DFT (r2SCAN) predicts that ordered In0.25Ga0.5Al0.25 [R-3m] has a resistivity times mean free path, ρλ (in the basal plane) of 6.575 10⁻¹⁶ Ω m² and a resistivity times mean free path, ρλ (along c) of 6.385 10⁻¹⁶ Ω m².
r2SCAN+D3(BJ) gives ZnPd2Ca2 [C2/m] a density of states within about 0.4 eV of the Fermi level of 0.385 states/eV per atom.